{"compound": "La in place of Hf at the 180° domain wall on (100) in polar orthorhombic (Pca21) HfO2", "system": "with the tetragonal pattern kept and the polar layers in register, charge -1, defect at (0.5, 0, 0.5) of the non-polar parent's cell, one defect per 51 Å² of wall", "method": "HSE06 on r²SCAN+rVV10 geometries", "remark": "not checked against measurements; uncorrected for its images' field, which can attract the wall", "magnitude of the energy change of the defect from one domain to the other [eV]": 0.003}
{"compound": "Y(Hf) substitutional point defect at the 180° domain wall with (010) wall plane in FE orthorhombic Pca2_1 HfO2", "system": "with the tetragonal pattern kept and the polar layers in register, at -1% biaxial strain across the polar axis, charge -1, defect at (0, 0, 0) of the non-polar parent's cell, one defect per 53 Å² of wall", "method": "PBEsol on r²SCAN+rVV10 geometries", "remark": "not checked against measurements; uncorrected for its images' field, which can attract the wall", "magnitude of the energy change of the defect from one domain to the other [eV]": 0.000}
{"compound": "V_O point defect at the 180° DW on (100) in o-HfO2 (Pca2_1)", "system": "tetragonal motif maintained across the boundary, polar layers not offset, defect with charge +2 at (0.25, 0.25, 0.25) in the paraelectric parent cell, O site in 4-fold coordination, 51 Å² of boundary per defect", "method": "LDA on r²SCAN+rVV10 geometries", "remark": "not checked against measurements; uncorrected for its images' field, which can attract the wall", "magnitude of the energy change of the defect from one domain to the other [eV]": 0.009}